formula  space group  theory  E_above_hull [meV/atom]  ρ_calc [g cm⁻³]
CsNiPdF5  Imma  r2SCAN+U  0.0  5.07